First-principles data

ErPt5Ga2 in I4/mmm by r²SCAN => crystal density 16.88 g/cc, energy relative to competing phases 14 meV per atom, N(EF) 0.19 per eV per atom